DFT results

1. rhombohedral Y$_5$Sc$_3$As$_8$ (space group R$\bar{3}$m): MS1 calculated gap between filled and empty levels 0.000 eV
2. hexagonal Ti$_7$Ni$_3$ (space group P6$_3$mc): r2SCAN formation energy -0.20 eV/atom
3. PtCu5 (space group C2/m): PBEsol formation energy -0.06 eV/atom
4. orthorhombic Ba$_2$CdP$_2$ (space group Ibam): HSE06 density 4.866 g/cm³, mean distance to the nearest neighbour 2.922 Å, lattice constant a 7.141 Å, lattice constant b 13.12 Å, lattice constant c 6.544 Å, mean distance from P to its 2 nearest neighbours 2.687 Å
5. BaPdNiZn (space group R3m): PBEsol (remark: without LO-TO splitting) highest zone-center phonon 227 cm-1
6. rhombohedral LaPdAg$_2$In$_4$ (space group R$\bar{3}$m): HSE06 density of states within about 0.2 eV of the Fermi level 0.361 states/eV per atom
7. monoclinic FeTaNbO$_6$ (space group Cm): HSE06 density 6.312 g/cm³, mean distance to the nearest neighbour 1.870 Å, lattice constant a 9.833 Å, lattice constant b 3.773 Å, lattice constant c 6.647 Å, β of the conventional cell 114.7 °
8. rhombohedral PdNiCu$_2$ (space group R$\bar{3}$m), (11$\bar{2}$0) surface, d$_{slab}$ = 5.2 Å: r2SCAN (remark: doubtful: it includes the strain energy of another functional's geometry) surface energy 1.82 J/m2
9. monoclinic SrPtPd$_2$As (space group C2/m), strontium-site lanthanum (LaSr), 1 out of 6: r²SCAN+SOC density of states within about 0.4 eV of the Fermi level 0.448 states/eV per atom
10. monoclinic Zn$_6$Se$_5$Te (space group Cm), neutral tellurium antisite on the selenium site (TeSe) (site 4 of 5), calculated in a cell of 36 atoms: r2SCAN calculated widest gap near the Fermi level 1.625 eV, calculated gap between filled and empty levels 1.625 eV
11. monoclinic Na$_2$LaYSe$_4$ (space group P2/m), selenium-site arsenic (AsSe) (next to 1 La, 3 Na and 2 Y), 1 out of 16: HSE06 calculated widest gap near the Fermi level 1.304 eV, calculated gap between filled and empty levels 0.900 eV, net spin moment of the cell 1 μB, largest spin moment on one atom 0.546 μB
12. trigonal Ti$_3$W$_3$Al$_2$C$_4$ (space group P3m1), neutral tungsten vacancy (VW) (site 2 of 3), vs. pure elements, 48 atoms/cell: r2SCAN formation energy 0.28 eV
13. trigonal In$_4$Au$_3$SnBi (space group P3m1), indium-site zinc (ZnIn) (site 4 of 4), 1 out of 16: HSE06 substitution energy 0.19 eV
14. Mn2Rh3Sb (space group P-3m1), (10-10) surface, 15.0 Å film: r2SCAN (remark: doubtful: it includes the strain energy of another functional's geometry) surface energy 1.75 J/m2
15. rhombohedral MgTiN$_2$ (space group R$\bar{3}$m), (11$\bar{2}$0) surface, d$_{slab}$ = 7.5 Å: HISS ionization potential 4.95 eV
16. Pd4Ag (space group R-3m), neutral Pd vacancy (next to 12 Pd), 35-atom cell, Pd-rich: MS0 (remark: doubtful: it includes the strain energy of another functional's geometry) formation energy 1.31 eV